Simulation summary

CH2 on the hydroxylated (-111) facet of monoclinic-phase ZrO2 bearing 4.5 bridging OH nm⁻² (intact molecule, surface coverage 0.75 nm^-2) was studied in r2SCAN+rVV10, where its shortest bond from adsorbate C to surface Zr equals 2.34 Å, its shortest bond from adsorbate C to surface O equals 1.52 Å and its largest change in C-H bond length on adsorption equals 0.016 Å.